Calculated properties

At the HSE06 level, substitutional technetium on the magnesium site in rock-salt magnesium monoxide (charge +1, spin 1, about D4h symmetry, nucleus: Mg with 6 O at 2.07 to 2.14 Å, 3.02 Å from the atom with the most spin, mean of 8 alike) (remark: the isotropic part lacks core polarization) shows a smallest-magnitude principal value of the ²⁵Mg hyperfine tensor of -0.35 MHz, a principal value of A(²⁵Mg) with the second-largest magnitude of -0.36 MHz and a ²⁵Mg HFC principal component A$_{ii}$ (largest in magnitude) of -0.84 MHz.
According to HSE06, a carbon-on-silicon antisite defect paired with substitutional magnesium on the silicon site in 4H-carborundum (4H polytype, charge -1, spin 1/2, on the quasi-cubic site of Si and the quasi-cubic site of Si, about C1 symmetry, nucleus: Mg with 4 C at 2.07 to 2.26 Å, part of the defect, 2.26 Å from the atom with the most spin) (remark: the isotropic part lacks core polarization) has a smallest-magnitude principal value of the ²⁵Mg hyperfine tensor of -2.19 MHz, a principal value of A(²⁵Mg) with the second-largest magnitude of 7.18 MHz and a ²⁵Mg HFC principal component A$_{ii}$ (largest in magnitude) of 7.20 MHz.